BaMgC₂N₄ [R3̄m] / HSE06 / calculated energy band gap: 3.56 eV